transition-state theory on HSE06-D3(BJ)//r2SCAN+rVV10 predicts that the reaction O-H* + Hf(NMe2)4 → O-Hf(NMe2)3* + HNMe2 (Hf(NMe2)4 = tetrakis(dimethylamido)hafnium) on a-HfO2 slab with 6.7 surface OH per nm² (A = 1.19 nm², P = 10 Pa) (remark: not checked against measurements; one patch of a glass that a learned potential made; with estimated vibrations) has an Arrhenius desorption energy E_des of the gaseous product, T = 250 °C of 0.71 eV and a log10 of the rate coefficient for desorption of the gaseous product in s⁻¹ at 250 °C of 12.4. r2SCAN+rVV10 gives the band of the Si-O stretch of O bonded to Ru and Si (mixed with the motion of the slab's own bonds; one mode per cell) at the reacting site after the step O-H* + RuCp2 → O-Ru(C5H5)* + CpH on α-cristobalite SiO2(101) slab bearing 4.9 single silanols (≡Si-OH) per square nanometer of surface (computational cell 1.6 nm² in area) (remark: such values missed their lab check in r2SCAN+rVV10; the product may have lower forms) a harmonic frequency ω of 1016 1/cm and a harmonic frequency ω of the deuterated analog (D for H) of 1014 1/cm. scalar-relativistic LDA predicts that an isolated neutral S–Cd atom pair (zero of energy at infinitely separated atoms, lowest electronic state obtained) (remark: not checked against measurements) has a pair potential V(r) at r = 2 Å of -1.498 eV and a pair potential V(r) at r = 2.2 Å of -1.917 eV. r2SCAN+rVV10 gives the reaction MoF6 → MoF5* + F* on W native oxide, modeled as a-WO3 with 4.1 OH/nm² (1.46 nm² of surface per supercell) (remark: not checked against measurements; one patch of a glass that a learned potential made) an energy change of reaction from isolated reactants to adsorbed products of -1.07 eV. r2SCAN molecular dynamics predicts that one impact of a neutral 4 eV Xe atom on pristine platinum (111) surface (polar angle of incidence 45°, impact parameters of 1.08 Å and 1.87 Å with respect to two first-layer Pt atoms, surface temperature 0 K, depth counted downward from the top host atom) (remark: one trajectory, not a mean) has a potential energy change at 161.1 fs of 1.58 eV, a potential energy change at 173.1 fs of 1.51 eV, a potential energy change at 245.1 fs of 0.95 eV, a potential energy change at 281.1 fs of 0.95 eV, a potential energy change at 317.1 fs of 0.74 eV and a potential energy change at 389.1 fs of 0.43 eV. r2SCAN+rVV10 predicts that a top Ni atom (originally bonded to 5 Cl) carrying 1 N2H4 on NiCl2(10-14) surface (periodic surface cell, 1.44 nm² in area) has a net Bader charge on the Ni atom of 1.12 e, a total Bader charge of the ligands of 0.17 e, an outward atomic displacement of Ni of 0.23 Å, a smallest bond length linking the nickel atom to the surface of 2.37 Å and a number of bonds anchoring the nickel atom to the surface that remain of 5. B2GP-PLYP-D3(BJ)//ωB97X-D3(BJ) predicts that the gas-phase ion-pair formation e⁻ + HfCpCl → HfCp⁺ + Cl⁻ + e⁻ (remark: not checked against measurements; a ground state's spin is unsure) has a thermodynamic energy threshold E_thr at 0 K of 7.95 eV. rev-vdW-DF2 gives the dissociation of adsorbed MoF6 into adsorbed MoF5 and F on Mo(111) (remark: this method missed its lab check; the saddle is mainly another motion than the bond's breaking) a forward barrier E_a,fwd, referenced to the adsorbed reactant of 0.08 eV and an energy of the activated complex relative to the reactant in the gas phase of -3.17 eV.